Calculated properties

UAs [Pm-3m], (110) surface plane, 9.8 Å film; MACE-MPA-0 (machine-learned potential); surface energy: 0.9 J/m²
ScIrCoGa [F-43m], (110) surface plane, 6.4 Å film; r2SCAN (remark: doubtful: the cells may be in different spin or electronic states, so their differences needn't come from the stated change); surface energy: 1.9 J/m²
IrPt3Sb8 [R-3], (0001) surface plane, 11.2 Å film; r2SCAN; surface energy: 1.1 J/m²
Cs2TaF2Br4 [C2/m], (110) surface plane, 6.1 Å film; HSE06 (remark: doubtful: it includes the strain energy of another functional's geometry); surface energy: 0.0 J/m²